Simulation summary

At the HSEsol level, the (0001) surface of 4H diamond (C) (space group P63/mmc) (8.3 Å film, hydrogen-capped) shows an electron affinity of 0.75 eV.

At the PET-MAD-S 1.6 (machine-learned potential) level, the (11-20) surface of Hg2AsI (space group R3m) (9.0 Å film) shows a surface energy of 0.09 J/m2.

At the HSE03 level, the Ga_{Co} defect in CoNi₃O₄ (space group Cmmm, orthorhombic) (1 in 4) shows a net spin moment of the cell of 32.07 μB and a largest spin moment on one atom of 2.619 μB.

At the r2SCAN+rVV10 level, BaSr₂Si₆N₂O₁₂ (space group P-3, trigonal) (remark: doubtful: it includes the strain energy of another functional's geometry) shows an energy of mixing from Ba3Si6N2O12 and Sr3Si6N2O12 in the P-3 structure of 2.514 meV/atom.

According to AM05, Cs3BrI2 (space group Cmmm) has a calculated widest gap near the Fermi level of 3.953 eV and a calculated gap between filled and empty levels of 3.953 eV.

According to LDA, the V_{Ga}⁰ defect (site 2 of 6) in Ga₃As₂Sb (space group P3m1, trigonal) (36-atom cell, from the pure elements) (remark: doubtful: it includes the strain energy of another functional's geometry) has a formation energy of 3.31 eV.

At the PBE level, TiTa₂W₃ (space group P2/m, monoclinic) shows a lattice constant a of 2.801 Å, a lattice constant b of 4.538 Å, a lattice constant c of 7.900 Å, a density of 15.90 g/cm³, a mean distance to the nearest neighbour of 2.765 Å and a β of the conventional cell of 90.48 °.

According to AM05, the (110) surface of FeNi2 (space group I4/mmm) (8.9 Å film) (remark: doubtful) has a spin polarisation near the Fermi level of -69.27 %.

At the PBE+D3(BJ) level, the (100) facet of bismuth oxysulfide (Bi₂O₂S) (space group I4/mmm, tetragonal) (7.6 Å film) shows an electron affinity of 3.20 eV.

At the PBEsol level, the (001) facet of Cu₃Zn₂ (space group Immm, orthorhombic) (20.0 Å film) shows a density of states within about 0.2 eV of the Fermi level of 0.286 states/eV per atom.

At the LDA level, the (11-20) facet of titanium monosulfide (TiS) (space group P-6m2, hexagonal) (8.0 Å film) shows a surface energy of 2.14 J/m2.

According to PET-OMat-S (machine-learned potential), TiNbO₄ (space group Cmmm, orthorhombic) has a volume of 11.5 Å³/atom.

According to LDA, cesium tin(IV) iodide (Cs₂SnI₆) (space group Fm-3m, cubic) has a formation energy of -1.31 eV/atom.

At the PBEsol level, the (110) surface of diamond cubic Si (space group Fd-3m) (3.8 Å film, hydrogen-capped) shows an electron affinity of 3.04 eV.

At the WC level, Si₃C (space group Imm2, orthorhombic) (remark: doubtful: it includes the strain energy of another functional's geometry) shows an energy of mixing from Si and C in the P63/mmc structure of 130.0 meV/atom.

According to r2SCAN, a neutral Co vacancy (site 1 of 2) in TiMoCo6 (space group P-6m2) (24-atom cell) has a mean outward shift of the defect site's first shell of neighbours of -0.013 Å and a largest shift of a host atom of 0.102 Å.

According to r2SCAN+D3(BJ), the Si_{Ga} defect (site 4 of 4) in ordered GaTe₀.₇₅S₀.₂₅ (space group P1, triclinic) (1 in 16) has a lattice constant a of 3.967 Å, a lattice constant b of 6.812 Å, a lattice constant c of 8.613 Å, a mean distance from the doped site to its 4 nearest neighbours of 2.529 Å and a change in volume per atom of -0.371 %.

At the LDA level, titanium diarsenide (TiAs₂) (space group Pnnm, orthorhombic) (remark: doubtful: it includes the strain energy of another functional's geometry) shows a formation energy of -0.75 eV/atom.

According to r2SCAN, the (100) facet of SiHfO₄ (space group P4/nbm, tetragonal) (5.0 Å film) has an ionization potential of 7.79 eV.

At the r2SCAN level, Ir4Ni2Pd2Ge3Si5 (space group Pm) shows a density of states within about 0.4 eV of the Fermi level of 0.284 states/eV per atom and an energy of mixing from Ir4Ni4Ge3Si5 and Ir4Pd4Ge3Si5 in the Pm structure of 10.36 meV/atom.

According to MACE-MPA-0+D3(BJ) (machine-learned potential), Bi₂Sb₂SeSTe₄ (space group Cm, monoclinic) has a shear modulus (Hill average) of 17.45 GPa, a Young's modulus (Hill average) of 45.32 GPa and a Poisson's ratio (Hill average) of 0.298.

According to PBEsol, a sheet of ZrSnSe3S has a density of states within about 0.4 eV of the Fermi level of 0.182 states/eV per atom.

At the PET-OMat-S (machine-learned potential) level, the Fe_{Ta} defect in tantalum (Ta) (space group Im-3m, cubic) (1 in 32) shows a substitution energy of 0.01 eV.

At the r2SCAN level, the (111) facet of L12 Pt₃Fe (8.9 Å film) (remark: not the ground state) shows a work function of 5.33 eV.

According to PBE+D3(BJ), an atomically thin sheet of MoReS₄ (space group Cm, monoclinic) (2 layers) has a work function of 4.43 eV.

At the PBEsol level, the Vac_{Ta}⁰ defect in TaVO₄ (space group Cmmm, orthorhombic) (24-atom cell, from the pure elements) shows a formation energy of 4.43 eV.

According to SevenNet-l3i5+D3(BJ) (machine-learned potential), ScGe₂NbO₈ (space group I-4, tetragonal) has a volume of 10.2 Å³/atom.

According to AM05, the (11-20) facet of PbCdTe₂ (space group R-3m, rhombohedral) (9.0 Å film) (remark: doubtful) has a density of states within about 0.2 eV of the Fermi level of 0.343 states/eV per atom.

At the PBE level, a neutral Cu interstitial in fluorite CdF2 (space group Fm-3m) (24-atom cell, F-rich) shows a formation energy of 2.96 eV.

At the PBEsol level, the V_{N}⁰ defect (site 1 of 4) in ordered In₀.₂₅Ga₀.₇₅N (space group P3m1, trigonal) (32-atom cell) shows a mean outward shift of the defect site's first shell of neighbours of -0.031 Å and a largest shift of a host atom of 0.140 Å.

According to HSE06, ScInSiGeO7 (space group P1) has a calculated band gap of 4.89 eV.

According to PBEsol, the (010) facet of In₂GaAs₃ (space group Cc, monoclinic) (12.6 Å film) has a surface energy of 0.59 J/m2.